With PBEsol on r2SCAN geometries, we obtain for an interstitial Sb atom in a-SiC:H with 42% H (charge -1, Fermi level at mid-gap, mean over cells' lowest sites) (remark: not checked against measurements; the glass is a bond-switching model) an E_sol (ref. bulk Sb) of 2.14 eV and an E_sol vs. isolated Sb atom of -0.96 eV.
Calculations on N on O's site next to Zr on Hf's site in monoclinic HfO2 (space group P21/c) (charge +2, spin 1/2, on the O site with 3 Hf at a mean 2.08 Å, about C1 symmetry, nucleus: Hf with 7 O at 2.06 to 2.28 Å, 3.09 Å from the atom with the most spin) with r2SCAN on HSE06 geometries (remark: the isotropic part lacks core polarization) yield an isotropic component of the ¹⁷⁷Hf hyperfine tensor of 18.2 MHz and a ¹⁷⁷Hf anisotropic hyperfine parameter b (A∥ = a + 2b) of 1.54 MHz.
Calculations on the As interstitial in AlN (neutral, 1 unpaired electron) with DFT (PBEsol) yield a smallest eigenvalue of the on-site force-constant matrix of As of 4.6 eV/Å², an intermediate principal on-site spring constant k_mid of arsenic of 23.6 eV/Å² and a largest eigenvalue of the on-site force-constant matrix of As of 34.6 eV/Å².
Calculations on an Ge atom inserted into amorphous Ru₇₂B₂₈ (relaxed from the largest voids, mean over sites) with r2SCAN meta-GGA (remark: a learned potential made the glass) yield a Bader charge of Ge at its equilibrium site of 0.31 e, a V_Bader(Ge) at the energy minimum of 12.2 Å³, a magnetic moment of Ge at its equilibrium site of 0 Bohr magnetons and a nearest-neighbour distance from Ge at its equilibrium position of 2.37 Å.